Computed values

Crystal  Symmetry  System  Theory  Remark  Result
α-cristobalite SiO₂(101) surface with 4.9 single silanol groups per nm²  -  band of the bend of CH bonded to two C and Mg (mixed with the C-C stretch of CH bonded to two C and Mg; the 2nd highest in wavenumber of 4 such; 2 modes per cell) at the reacting site after the step O-SiMe3* + MgCp2 → O-Mg(C5H5)* + Si(C5H5)Me3 (earlier: SiMe3(NMe2) binds at O-H and loses NMe2 as HNMe2), 1.6 nm² cell  DFT-PBEsol  not checked against measurements; the product may have lower forms  IR intensity per cell with the field normal to the surface 5.3 km/mol
InAlP2 (P-4m2) with Cd on 12.5% of the In sites (1.4×10²¹ cm⁻³)  -  ordered alloy, periodic array of neutral dopants, at the undoped r2SCAN lattice, no spin-orbit coupling  LAK on r²SCAN geometries  the same calculation in HSE06 missed its lab check  optical effective mass of the valence-band holes 0.782 m0; bare plasma energy 1.55 eV
wurtzite AlN  -  Si dopant on an Al site next to interstitial N (Si_{Al}–Nᵢ), charge +1, spin 1/2, about Cs symmetry, nucleus: Al with 5 N at 1.90 to 2.17 Å, 2.17 Å from the atom with the most spin  DD-PBE0 on HSE06 geometries  -  Voronoi spin population of the atom -0.002 electrons
rutile TiO₂  -  Al dopant on a Ti site next to a H interstitial defect (Al_{Ti}–Hᵢ), charge +1, spin 1/2, about C1 symmetry, nucleus: Al with 6 O at 1.87 to 1.96 Å, part of the defect, 1.94 Å from the atom with the most spin  DFT-HSE06  the isotropic part lacks core polarization  ²⁷Al principal hyperfine constant Aii (smallest in magnitude) -17.4 MHz; intermediate-magnitude principal component of A(²⁷Al) -20.5 MHz; largest-magnitude principal value of the ²⁷Al hyperfine tensor -20.7 MHz
amorphous oxide with a metal composition of In:Ga:Zn = 2:1:2  -  O atom (bonded to 3 In and 1 Zn; 2.73 Å from the defect) at an O vacancy holding one H (charge +1; as H on metal; the missing O was bonded to 2 In and 1 Zn; nearest metals In at 2.0 Å, Zn at 2.1 Å, In at 2.1 Å, Zn at 2.9 Å and Ga at 3.6 Å)  DFT-r2SCAN  not checked against measurements; a learned potential made the glass; without the cell's charged background, about 0.2 eV higher per unit of positive charge; with the core hole its sign may differ  initial-state chemical shift of the O 1s binding energy from its mean in the defect-free film 0.34 eV; O 1s binding energy shift without final-state effects, relative to the same atom in the absence of the defect 0.18 eV
ordered Hf₀.₅Zr₀.₅O₂  #7  O vacancy next to the O vacancy (V_{O}–V_{O}), on the O site with 2 Hf + 2 Zr neighbours at a mean 2.19 Å and the O site with 2 Hf + 2 Zr neighbours at a mean 2.19 Å, net spin 0 μB at charge 0 and 1 μB at charge -1, in a metastable form at charge 0  DD-r²SCAN  one charge is never the lowest (negative U); from an extrapolated curve; such barriers missed their lab check, and real ones can be far lower  classical electron capture barrier at charge 0 from the configuration coordinate diagram 0.04 eV
the gas-phase dissociation Co(CF3)(CO)3 → Co(CF3)(CO)2 + CO  -  -  r²SCAN-D4//ωB97X-D3(BJ)  not checked against measurements; a ground state's spin is unsure  ΔE_diss(0 K) 1.64 eV
hydroxylated (1̄11) surface of monoclinic HfO₂ with 2.3 terminal OH/nm² and 2.3 bridging OH/nm²  -  band of the C-H stretch of CH3 bonded to C (the lower in wavenumber of 2 such; one mode per cell) at the reacting site after the step O-H* + AlEt3 → O-AlEt2* + C2H6, 1.3 nm² cell  rev-vdW-DF2  such values missed their lab check in r2SCAN+rVV10; the product may have lower forms  harmonic frequency ω 2859 cm⁻¹
gas-phase dissociative ionization e⁻ + GeMe3(NSi2H6) → GeMe2(NSi2H6)⁺ + CH3 + 2 e⁻  -  -  CCSD(T)//ωB97X-D3(BJ)  not checked against measurements  0 K thermochemical threshold energy 9.54 eV
adsorbate-free Cu(111)  -  N atom (in C2H5N; bonded to 2 C, and to Cu of the surface) of the adsorbed product of the step NMe2* → MeN=CH2* + H* (earlier: NMe2 is adsorbed alone), coverage 1.14 per nm²  RPBE ΔSCF on r²SCAN+rVV10 geometries  not checked against measurements; the product may have lower forms  core-level N 1s binding-energy shift (relative to N bonded to H and 2 C in gaseous HNMe2, after adding the adsorbate-free surface's work function) -1.23 eV
Mg at the coincidence interface between Rh(111) and bcc Ta(110)  -  one solute atom per 0.75 nm², matched at 6:5 surface cells, rotated by 19.5°, Ta strained by -0.4% and -2.4%  DFT-r2SCAN  not checked against measurements; an idealized interface, with no sites tried inside the Ta; the host has moments that may be an artifact; the conductor would break within itself first  segregation energy E_seg^surf for the Ta free surface exposed by fracture, measured from a substitutional bulk Rh site (< 0 if bound) 0.39 eV
amorphous oxide with a metal composition of In:Ga:Zn = 5:1:6  -  O atom (of a hydroxyl; neighbours Zn at 1.99 Å (which has 5 O), Zn at 2.05 Å (4 O); H at 0.969 Å; 0.97 Å from the defect) at interstitial H (charge -1; as a hydroxyl; nearest metals Zn at 2.3 Å, Zn at 2.4 Å, Zn at 2.5 Å, In at 2.5 Å and Zn at 2.8 Å)  DFT-r2SCAN  such values missed their lab check; a learned potential made the glass; it may ionize in a larger cell; metals trap two of the electrons, and in HSE06 such forms are almost never as stable as charge +1  ¹⁷O quadrupolar coupling constant C_Q -6.39 MHz; EFG asymmetry parameter η 0.63
Ir(C₂H₄)₂(C5H7O2) on Zn-precovered Ir(111) (15.5 Zn per nm²)  -  1.61 nm² cell, acac: acetylacetonate  rev-vdW-DF2  -  longest Ir-C bond length in the adsorbate 2.12 Å; longest C-C bond length in the adsorbate 1.50 Å; Ir–O bond distance in the adsorbate 2.04 Å; C–O bond distance in the adsorbate 1.29 Å
one S atom on free-standing monolayer 1H-WS2 with two S vacancies, one in each face and as close as they can be  -  at the transition state for passing through  RPBE-D3(0) on r²SCAN+rVV10 geometries  bonds of the sheet break open; changing places with one of the sheet's atoms may be far easier  net spin moment 2 Bohr magnetons
α-Al₂O₃  -  In dopant on an Al site (In_{Al}), neutral  r²SCAN + T-matrix  not checked against measurements  first (lowest) phonon-scattering resonance frequency, from phase shifts, whether sharp or broad 4.2 THz
VSi₂  #180  one C atom captured by the Si monovacancy  DFT-r2SCAN  not checked against measurements  base-10 logarithm of the number of vacancies per host atom needed to bind half of the carbon atoms at 100 °C -25.3; base-10 logarithm of the number of vacancies per host atom needed to bind half of the carbon atoms at 400 °C -14.7; base-10 logarithm of the number of vacancies per host atom needed to bind half of the carbon atoms at 800 °C -9.8
HfSi₂  #63  free-standing (010) slab, 2.43 nm thick,, 16 atomic layers, both faces Si-terminated and cut 2.10 Å above the next Hf layer  PBEsol on rescaled r²SCAN geometries  not checked against measurements  energy per atom relative to the bulk crystal at 0 K (excess atoms referenced to diamond-structure Si) 0.144 eV/atom; nominal-area surface energy γ (0 K, excess atoms at the chemical potential of bulk Si in the diamond structure) 1.76 J/m^2
bixbyite In₂O₃  #206  C dopant on an O site next to a H interstitial defect (C_{O}–Hᵢ), net spin 1 μB at charge +2 and 0 μB at charge +1  DD-r²SCAN  it has rearranged away from the named sites; one charge is never the lowest (negative U)  mass-weighted displacement ΔQ between charge states +2 and +1 2.78 amu^½ Å; max. atomic displacement, +2/+1 0.20 Å
H-terminated diamond(111), with one H on each top C atom  -  ordered monolayer of the alkyne C6H10 (C-H* + R-C≡CH → C-CH=CHR*, R = butyl)  r²SCAN+rVV10 on rev-vdW-DF2 geometries  this kind of calculation missed its lab check  energetically most favorable coverage on a per-molecule basis (out of 3.65, 4.56 and 5.21) 5.21 molecules/nm²
planar-constrained hexagonal h-Al₀.₆₇Sc₀.₃₃N with 16.7% of the cations replaced by Y  -  clamped to the wurtzite phase's (0001) plane at 0% biaxial strain, one quasi-random Al24Sc16Y8N48 cell  r²SCAN+rVV10  not checked against measurements  energy referenced to the wurtzite film 174.9 meV per formula unit
Ge  #227  ordered Ga-for-Ge substitution (1 per 16 Ge sites), neutral Ge15Ga cell of symmetry R3m, in tension along [111], other stresses relaxed  DFT-r2SCAN  -  lateral strain normal to both the tensile axis and [11̄0] at 1% elongation -0.3 %; lateral strain normal to both the tensile axis and [11̄0] at 2.5% elongation -0.5 %; lateral strain normal to both the tensile axis and [11̄0] at 5% elongation -0.9 %; lateral strain normal to both the tensile axis and [11̄0] at 7.5% elongation -1.2 %; lateral strain normal to both the tensile axis and [11̄0] at 10% elongation -1.4 %; lateral strain normal to both the tensile axis and [11̄0] at 12.5% elongation -1.5 %
MgAl₂O₄ spinel  #227  Br dopant on an O site (Br_{O})  r²SCAN with HSE06 band edges  the carriers may be the host's own; a charge may not be stable; such peaks were too low in GaN; this method missed its lab check on levels  emission peak energy for radiative electron capture in charge state +2 5.97 eV
W vacancy near the interface of a-HfO₂ on single-layer WSe₂  -  3.2 Å into the monolayer WSe2 from interface 1, at a site bonded to 6 Se  HSE06+D3(BJ)  one site in one model; the carrier is trapped on other atoms nearby  spin-only total magnetic moment of the supercell, charge state -3 3 Bohr magnetons; closest Se–Se distance across the vacancy at charge -3 3.16 Å; largest Hirshfeld-projected spin on any one atom, an W atom, charge state -3 0.49 Bohr magnetons
Al(CH3CH(CH2)CH3)2(Me-amd) adsorbed on Al/Cu-terminated θ-CuAl2(101)  -  Me-amd: N,N'-dimethylacetamidinate  optB88-vdW//rev-vdW-DF2  the same calculation in rev-vdW-DF2 missed its lab check  adsorption energy (negative values indicate binding) -1.74 eV; E_f (vs. Al(s), CH₄(g), NH₃(g), H₂(g)) 6.36 eV
parallel bilayer of H-WTe2 on SnS2 in AbC CaC stacking  -  sites lettered from the bottom, anions in capitals, strained to a common lattice  optB86b-vdW  not checked against measurements; rough, as the gap is nearly or fully closed  Δφ (electrostatic potential in vacuum, above minus below) 385.9 mV
organosilicate glass (SiCOH) with one methyl group to three Si (modelled as Si30C10O55H30)  -  reaction Si-O + H2S → Si-SH + H-O of one molecule with one Si-O bond, at one 1.6 Å bond picked as typical, with the attacked Si bonded to 4 O, and the leaving O to 2 Si at an angle of 145° to the bond  r²SCAN on r²SCAN+rVV10 geometries  the same calculation in r2SCAN+rVV10 missed its lab check on reaction energies; the glass is a bond-switching model  net reaction energy E_rxn (reference: molecule in vacuum and empty glass matrix, negative values favorable) 1.60 eV
hydroxylated wurtzite ZnO(0001) (5.6 bridging OH nm⁻²)  -  reaction OH* + tBuOH → OtBu* + H2O (surface group's replacement), 1.08 nm² cell  RPBE//r²SCAN+rVV10  not checked against measurements; the polar slab has an unscreened field  reactant adsorption energy (negative if bound) -0.07 eV; E_rxn at the most stable site found (separated products vs. separated reactants) 0.50 eV
the product complex of the gas-phase abstraction In(CH3)3 + NH2 → In(CH2)(CH3)2 + NH3  -  doublet  ωB97X-D3(BJ)  -  relative entropy at 298 K and 1 bar (vs. separated reactants) -131.7 J/(mol K); length of the additional In-N bond between the two reactants 2.42 Å; MBO(In–N) for the additional bond between reactants 1 and 2 0.24; q_Hirshfeld (first reactant fragment) -0.08 e; Nα − Nβ on the first reactant fragment 0.99
the gas-phase reaction Ag(iPr-amd) + H2O → Ag(OH) + HiPr-amd  -  iPr-amd: N,N'-diisopropylacetamidinato  transition-state theory on PBE0-D3(BJ)  not checked against measurements; the saddle lies below the separated products; the reactants first form a complex; the barrier from the reactants' complex may be much higher  log10 of the pseudo-first-order rate coefficient (s⁻¹) at 200 °C under 100 Pa of the co-reactant 2.3
orthorhombic (Pca2_1) ZrO₂(001) ferroelectric capacitor with W(110) electrodes at zero bias  -  8 cation planes thick, bcc W strained to fit the film, abrupt single-domain model, polarization counted from cubic fluorite, with 1/2 F added for each outermost cation at its top interface, polarized toward the top interface, planes counted from the interface that the polarization points away from  r²SCAN+rVV10  not checked against measurements  electronic density of states D(EF) in cation layer 1 0.093 per eV per cation; electronic density of states D(EF) in cation layer 2 0.0058 per eV per cation; electronic density of states D(EF) in cation layer 3 0.00027 per eV per cation; electronic density of states D(EF) in cation layer 4 2.2e-05 per eV per cation; electronic density of states D(EF) in cation layer 5 4e-05 per eV per cation; electronic density of states D(EF) in cation layer 6 0.00052 per eV per cation
interstitial La in amorphous La₂Si₂O₇  -  charge +3, mean over cells' lowest sites  DFT-r2SCAN  a learned potential made the glass  Bader charge on the La atom 2.22 e; net magnetic moment (spin) 0.0 Bohr magnetons
penetration of atomic fluorine into the silicon-terminated (021) surface of ZrSi₂  -  axes c < a < b, 1.6 F atoms/nm², from its most stable site on the surface to that up to 2.58 Å deep  RPBE + harmonic transition-state theory on rescaled rev-vdW-DF2 geometries and vibrations  not checked against measurements  log₁₀(k/s⁻¹) at 200 °C -18.2; log₁₀(k/s⁻¹) at 300 °C -12.8; log₁₀(k/s⁻¹) at 400 °C -9.1